DFT results

When the CCCH2CHCCCHCH ring adsorbed on Ir(100) is calculated with rev-vdW-DF2 (remark: this method missed its lab check), the formation energy relative to CH4(g) and H2(g) is 7.40 eV.